DFT results

Task: estimate the optB88-vdW//r²SCAN+rVV10 result for the reaction Ru(dmbd)(CO)3 → Ru(dmbd)(CO)2* + CO (Ru(dmbd)(CO)3 = tricarbonyl(2,3-dimethylbutadiene)ruthenium) on Si(110) surface with each topmost Si atom capped by one hydrogen atom (cell footprint 1.25 nm²) (remark: r2SCAN+rVV10 missed its lab check on barriers).
Answer: ΔE‡ (from the adsorbed state) 1.53 eV and apparent barrier (transition state vs. separated reactants) 0.90 eV

Task: estimate the rev-vdW-DF2//r²SCAN+rVV10 result for the reaction 2 PC8H18O3* → P2C16H34O5* + H2O* at a full inhibitor layer of octylphosphonic acid (bound by OctPO3H2 → PC8H18O3* + ½ H2; 5.7 per nm²) on clean (0001) surface of ruthenium (cell footprint 1.57 nm²) (remark: r2SCAN+rVV10 missed its lab check on layers' densities and losses; the reference surface relaxed to a lower form).
Answer: activation barrier 1.70 eV

Task: estimate the optB88-vdW//r²SCAN+rVV10 result for the reaction [C4H9S]* + Mo(CO)6 → [C4H9S]Mo(CO)5* + CO at a full inhibitor layer of butanethiol (bound by BuSH → C4H9S* + ½ H2; 5.6 per nm²) on bare TiN(100) (1.78 nm² cell) (remark: not checked against measurements; from a constrained structure, not a true saddle; its electronic state is in doubt; the reference layer relaxed to a lower form).
Answer: ΔE‡ (from the adsorbed state) 5.21 eV

Q: What does rev-vdW-DF2//r²SCAN+rVV10 give for the reaction N-H* + Mn(EtCp)2 → N-Mn(EtCp)* + EtCpH (Mn(EtCp)2 = bis(ethylcyclopentadienyl)manganese) on amorphous Si3N4, surface groups: 4.3 NH2/nm² + 4.3 NH/nm² (cell footprint 1.16 nm²) (remark: r2SCAN+rVV10 missed its lab check on barriers; crowded by its periodic images; includes a change of spin, on which the methods differ by about 1 eV; its edge-sharing tetrahedra may be unusually reactive; one patch of a glass that a learned potential made; the slab has a lower form)?
A: The ΔE‡ (from the adsorbed state) is 1.75 eV.

Q: What does HSE06-D3(BJ)//r²SCAN+rVV10 give for the reaction O-H* + MoCl5 → O-MoCl4* + HCl at a full inhibitor layer of trimethoxy(propyl)silane (bound by Si(nPr)(OMe)3 + H* → SiC5H13O2* + CH4O; 2.5 per nm²) on amorphous HfO2 film surface with an areal OH density of 6.7/nm² (cell footprint 1.19 nm²) (remark: not checked against measurements; from a constrained structure, not a true saddle; its electronic state is in doubt; one patch of a glass that a learned potential made; the true top may be higher)?
A: The ΔE‡ (from the adsorbed state) is 1.61 eV.

Q: What does ωB97M-V//r²SCAN+rVV10 give for the reaction O-H* + Ru(PhEt)(Et-chd) → O-Ru(Et-chd)(PhEt·H)* (Ru(PhEt)(Et-chd) = (1-ethyl-1,4-cyclohexadiene)(ethylbenzene)ruthenium) on low-cristobalite SiO2(101) carrying 4.9 single (non-geminal) silanols per nm² (cell footprint 1.63 nm²) (remark: r2SCAN+rVV10 missed its lab check on barriers; a lower path may exist)?
A: The ΔE‡ (from the adsorbed state) is 2.21 eV and the apparent barrier (transition state vs. separated reactants) is 1.13 eV.

Task: estimate the optB88-vdW//r²SCAN+rVV10 result for the reaction Ru(CO)3(C4H5)* + H2 → Ru(CO)2(C4H5)(H2)* + CO on wurtzite CoO(0001) with 5.7 bridging OH per nm² (a model of cobalt's native oxide), carrying the product of Ru(tmm)(CO)3 → C7H5O3Ru* + H* (by C-H scission, and then H2O leaves to the gas, taking the surface's OH with it) (1.40 nm² cell) (remark: not checked against measurements; a lower path may exist; the precursor's own reaction is doubtful; this method nearly closes the oxide's gap).
Answer: ΔE‡ (from the adsorbed state) 1.31 eV and apparent barrier (transition state vs. separated reactants) 1.26 eV

Task: estimate the optB88-vdW//r²SCAN+rVV10 result for the reaction O-H* + HfCpCl3 → O-HfCl3* + CpH (HfCpCl3 = trichloro(cyclopentadienyl)hafnium) on disordered RuO2 layer on Ru(0001), with 3.8 OH per nm² (a model of ruthenium's native oxide) (1.57 nm² cell) (remark: r2SCAN+rVV10 missed its lab check on barriers; a structure isn't fully relaxed; includes a change of the surface's moments; its electronic state is in doubt; one patch of a glass that a learned potential made).
Answer: ΔE‡ (from the adsorbed state) 1.02 eV